First-principles data

crystal	case	functional	D(E) averaged from about 0.4 eV below to about 0.4 eV above E_F [states/eV per atom]
C11b Ti2Pd	Bi atom occupying a Pd lattice site, 1/9 substitution	vdW-DF2	0.940